DFT results

| crystal | space group | case | functional | remark | surface energy σ [J m⁻²] | measured |
|---|---|---|---|---|---|---|
| Pt3GeBi5 (10-10) surface | P31m | 11.4 Å thick film | PET-OMAD-S (machine-learned potential) | - | 0.69 | - |
| CuGaOS | P21/c | (001) surface, 8.8 Å film | LDA | doubtful: it includes the strain energy of another functional's geometry | 0.83 | - |
| Ni2Ta3 (110) surface | I4/mmm | 6.7 Å thick film | HSEsol | doubtful: it includes the strain energy of another functional's geometry | 2.91 | - |
| BiSn6Ni (110) surface | C2/m | 17.1 Å thick film | SG4 | doubtful: it includes the strain energy of another functional's geometry | 0.62 | - |
| InTl4I5 (010) surface | Immm | 3.4 Å thick film | r2SCAN | - | 0.14 | - |
| InCuPtHf (110) surface | F-43m | 6.8 Å thick film | LDA | doubtful: it includes the strain energy of another functional's geometry | 1.96 | - |
| BiIrP (001) surface | P21/c | 5.9 Å thick film | r2SCAN | - | 1.10 | - |
| FeTi2Si2 | P4/mbm | (100) surface, 12.0 Å film | MACE-MPA-0 (machine-learned potential) | - | 2.50 | - |
| Ni8Hf (100) surface | I4/mmm | 7.6 Å thick film | r2SCAN | doubtful: it includes the strain energy of another functional's geometry | 2.54 | - |
| Ba2Zn2SiSn (11-20) surface | P-6m2 | 4.5 Å thick film | PBEsol | - | 0.71 | - |
| CrCoP2 (001) surface | P21/m | 11.6 Å thick film | LDA | doubtful: it includes the strain energy of another functional's geometry | 2.32 | - |
| MnCr5Ta6 (001) surface | Immm | 6.5 Å thick film | r2SCAN+rVV10 | - | 3.10 | - |
| Ca2SF2 (10-11) surface | P-3m1 | 9.0 Å thick film | PET-MAD-S 1.6 (machine-learned potential) | - | 1.33 | - |
| Al2HfSc4 (0001) surface | R-3m | 7.3 Å thick film | MS1 | doubtful: it includes the strain energy of another functional's geometry | 1.21 | - |
| Rh4FeSi2 (0001) surface | R-3m | 19.9 Å thick film | r2SCAN | doubtful: it includes the strain energy of another functional's geometry | 1.85 | - |
| gallium arsenide (GaAs) | P42/mnm | (100) facet, 10.4 Å thick film | HSE06 | - | 0.43 | GaAs (zinc-blende, F-43m): surface energy 0.86 J/m² ((110) face) |
| Ga2InN2As (100) surface | Imm2 | 5.2 Å thick film | MS-B86bl | doubtful: it includes the strain energy of another functional's geometry | 0.70 | - |
| Pt2LaGe (110) surface | Pnma | 7.7 Å thick film | PET-OMat-S (machine-learned potential) | - | 0.91 | - |
| lithium superoxide (LiO2) | Pbca | (001) facet, 7.4 Å thick film | SevenNet-0 (machine-learned potential) | - | 0.37 | - |
| InRhRuTi (110) surface | F-43m | 6.6 Å thick film | PBEsol | - | 2.07 | - |
| ZnCd2S2Te (010) surface | Cm | 6.2 Å thick film | PBEsol | - | 0.36 | - |
| Ag2CaLi2P2 (10-11) surface | R-3m | 3.6 Å thick film | MS-B86bl | doubtful: it includes the strain energy of another functional's geometry | 0.90 | - |
| SnSc5Te5 (100) surface | C2/m | 12.2 Å thick film | r2SCAN+SOC | doubtful: it includes the strain energy of another functional's geometry | 1.01 | - |
| Ga2Au3Pd3 (10-10) surface | P-62m | 6.1 Å thick film | r2SCAN | - | 1.17 | - |
| palladium (Pd) | - | (311) facet, 10.5 Å thick film | HSE06 | doubtful: it includes the strain energy of another functional's geometry | 1.55 | Pd (fcc, Fm-3m): mean surface energy 2.1 J/m² |
| Al4InP5 (100) surface | I-4 | 13.1 Å thick film | HSE06 | - | 1.67 | - |
| Sc3P (010) surface | Pnma | 8.3 Å thick film | HSE06 | doubtful: it includes the strain energy of another functional's geometry | 1.57 | - |
| Al2Cu3Ag (11-20) surface | P3m1 | 6.9 Å thick film | PET-OMAD-S (machine-learned potential) | - | 1.37 | - |
| CrIr2Zn | P4/mmm | (110) surface, 5.8 Å film | r2SCAN | doubtful: it includes the strain energy of another functional's geometry | 2.60 | - |
| CaCu2Si | P63/mmc | (10-10) surface, 7.0 Å film | PBEsol | - | 1.49 | - |
| BaYIn2 | P4/mmm | (110) surface, 8.3 Å film | PET-OMat-S (machine-learned potential) | - | 0.47 | - |
| Pd2Pt3 (110) surface | I4/mmm | 3.9 Å thick film | HSEsol | doubtful: it includes the strain energy of another functional's geometry | 2.19 | - |